r2SCAN + spin-orbit coupling predicts that AgMg2InSe4 (Cm) (remark: The undoped crystal's own electrons and holes change the coefficient by 10 μV/K or more up to 10¹⁸ per cm³ at 600 K and up to 10¹⁹ at 900 K, and the second set's often at heavier doping and lower temperature too. Those values, of which some even have their sign reversed, hang on the gap, and on giving electrons and holes the same relaxation time. r2SCAN usually makes a gap too narrow. HSE06 gives these bands a gap of 1.15 eV) has an undoped Seebeck coefficient at 600 K of -328 μV K⁻¹ and an undoped Seebeck coefficient at 900 K of -226 μV K⁻¹.